formula & symmetry & system & method & remark & result \\
\hline
F$_{8}$GePb$_{2}$ & C2/m & - & GGA-PBEsol & doubtful & hole mass (harmonic mean over directions) 1.660 m_e \\
C$_{26}$H$_{18}$Se$_{2}$ & P-1 & at 2 GPa & r2SCAN+D3(BJ) & doubtful & hole mass (harmonic mean over directions) 2.888 m_e \\
MgO$_{8}$Sb$_{4}$ & P-1 & lattice fixed to that of MgBi$_{4}$O$_{8}$ & WC & - & hole mass (harmonic mean over directions) 1.833 m_e \\
1T-PtS$_{2}$ & P-3m1 & [11-20], [0001] shear strain component = +2.25% & r²SCAN & doubtful & hole mass (harmonic mean over directions) 0.544 m_e \\
LuMg$_{2}$O$_{6}$Sb & R3 & lattice fixed to that of Mg$_{2}$ScSbO$_{6}$ & GGA-PBEsol & - & hole mass (harmonic mean over directions) 2.912 m_e; shear modulus (Hill average) 88.09 GPa; Young's modulus (Hill average) 227.4 GPa; elastic constant C11 310.1 GPa; elastic constant C12 143.5 GPa \\
Bi$_{5}$Ir$_{5}$Ta$_{4}$ & I-4 & - & GGA-PBEsol & - & hole mass (harmonic mean over directions) 0.664 m_e \\
AsBa$_{2}$Cs$_{2}$Sb & P4mm & - & HSE & doubtful & hole mass (harmonic mean over directions) 0.910 m_e \\
Mg2SnGeO4 & Cm & - & r²SCAN & - & hole mass (harmonic mean over directions) 0.791 m_e \\